## orthorhombic CaGeO3 perovskite
vdW-DF2 results
effective isotropic shear modulus μ: 88.5 GPa
aggregate Young's modulus: 220 GPa
Poisson's ratio (polycrystalline average): 0.243
single-crystal elastic constant C11: 249 GPa
single-crystal elastic constant C12: 88.2 GPa
single-crystal elastic constant C13: 81.6 GPa
measured: shear modulus 109 GPa (perovskite, isotropic aggregate value)

## LiGaO2 (No. 33), on the r2SCAN structure
G0W0@PBE results
theoretical direct band gap: 5.85 eV
measured: band gap 5.6 eV (orthorhombic)